Calculations on migration of the manganese interstitial in niobium disilicide (space group P6222) with PBEsol on r2SCAN geometries yield a m_Mn at the TS of 0 Bohr magnetons.